DFT results

According to r²SCAN+rVV10, non-polar orthorhombic (Pbcn) Hf0.75Zr0.25O2 with Sc on 6.25% of the cation sites and compensating vacancies on 1.56% of the O sites (stress-free, one quasi-random Hf23Zr7Sc2O63 cell) has an effective coordination number of scandium of 5.4, a d_mean(Sc), bond length of 2.080 Å, an effective coordination number of hafnium of 5.8, a d_mean(Hf), bond length of 2.079 Å, an effective coordination number of zirconium of 5.6 and a d_mean(Zr), bond length of 2.089 Å.